Calculated properties

Within DFT-r2SCAN, rhombohedral Sn4Ti3Hf2N3 in R3m is found to have a volume of 16.2 Å³/atom.
Within DFT-HSE06, rhombohedral Ca3SnC4N8 in R3m is found to have a calculated band gap of 3.24 eV.
orthorhombic HfRbAsS in Pmmn was studied in DFT-r2SCAN, where its volume equals 30.7 Å³/atom.
Within r2SCAN+rVV10, monoclinic AlInCs2Te4 in C2 is found to have a volume of 41.5 Å³/atom.
Within DFT-r2SCAN, tetragonal PdLaSbO in P4/nmm is found to have a formation energy of -2.01 eV/atom.
Within DFT-r2SCAN, hexagonal MoWMg2N4 in P-6m2 is found to have a volume of 9.7 Å³/atom.
Within DFT-r2SCAN, rhombohedral V6RhCrMg4O16 (10-14) in R-3m is found to have an adsorption energy of whole CH4 in r2SCAN of -0.29 eV.
LaCo in Cmcm was studied in DFT-r2SCAN, where its largest atomic moment equals 1.55 μB, its magnetisation equals 0.00 T, its size of the spin polarisation at Fermi level equals 0.00 % and its lead of parallel spins over the best other order equals -61.8 meV per magnetic atom.